First-principles data

## hexagonal lanthanum palladium silver germanide (La2PdAgGe2) in P-6m2
r²SCAN results
DOS within ~0.2 eV of E_F: 0.527 states/eV per atom

## rhombohedral BaRh2Zn intermetallic in R3m, (11-20) facet, thickness t = 6.6 Å
PBEsol results
DOS within ~0.2 eV of E_F: 1.043 states/eV per atom

## trigonal Ru3Ir2Ni intermetallic in P3m1, (11-20) facet, thickness t = 8.1 Å
r²SCAN+rVV10 results
DOS within ~0.2 eV of E_F: 1.367 states/eV per atom

## NbPd2 intermetallic, slab cut parallel to the (010) plane, ~10 Å thick, outermost Pd replaced by Pt
r²SCAN results
DOS within ~0.2 eV of E_F: 0.836 states/eV per atom

## AmOCl in P4/nmm, (101) surface, 13.6 Å film
r²SCAN results
remark: doubtful
DOS within ~0.2 eV of E_F: 0.342 states/eV per atom
spin polarization near E_F: 100 %

## tetragonal zirconium nickel germanide (Zr4NiGe) in I422, (100) facet, thickness t = 9.7 Å
HSE06 results
DOS within ~0.2 eV of E_F: 0.884 states/eV per atom

## monoclinic magnesium gallium germanide (Mg2GaGe) in P2_1/m
SOGGA results
DOS within ~0.2 eV of E_F: 0.235 states/eV per atom

## La2Pd6P in R-3m
optB88-vdW results
DOS within ~0.2 eV of E_F: 0.550 states/eV per atom

## orthorhombic Au2In intermetallic in Cmc2_1, (100) facet, thickness t = 6.6 Å
HSE06 results
remark: doubtful: the cells may differ in a second way, such as a distortion that only some of them made, so their differences needn't come from the stated change
DOS within ~0.2 eV of E_F: 0.318 states/eV per atom

## cubic barium silver silicide (BaAgSi) in P2_13, (001) facet, thickness t = 10.2 Å
r²SCAN results
DOS within ~0.2 eV of E_F: 0.563 states/eV per atom

## orthorhombic TaRh6Pt5 intermetallic in Cmmm, (010) facet, thickness t = 17.4 Å
r²SCAN results
DOS within ~0.2 eV of E_F: 1.180 states/eV per atom

## orthorhombic YCoAl2 intermetallic in Cmcm, (001) facet, thickness t = 10.5 Å
HSE06 results
DOS within ~0.2 eV of E_F: 0.463 states/eV per atom

## VRu3 in P63/mmc, (0001) surface, 8.4 Å film
HSE06 results
DOS within ~0.2 eV of E_F: 0.658 states/eV per atom

## tetragonal Ni4ZnAl3 intermetallic in P4/mmm, (110) facet, thickness t = 8.1 Å
SG4 results
DOS within ~0.2 eV of E_F: 0.544 states/eV per atom

## hexagonal BaZn intermetallic in P6_3/mmc
PBEsol results
DOS within ~0.2 eV of E_F: 0.735 states/eV per atom

## monoclinic VMo4 intermetallic in C2/m
HSEsol+SOC results
DOS within ~0.2 eV of E_F: 0.407 states/eV per atom